compound  symmetry  system  method  remark  result
SnPbSeTe  P2₁/m  -  PBEsol  -  mean atomic volume 29.7 Å^3/atom
WNb₂  P-3m1  -  r2SCAN  without LO-TO splitting  highest phonon wavenumber at q = 0 (without LO–TO splitting) 215 cm^-1
Ti₂MoAlC₂  P6₃mc  -1% biaxial strain in the (11-20) plane  r2SCAN  -  lattice strain perpendicular to the (11-20) planes 0.546 %
CdMn2ZnTe4  Cm  -  PBE+U  -  harmonic average of the effective mass of holes over crystal directions 0.212 m0; max. atomic spin moment ms 4.553 Bohr magnetons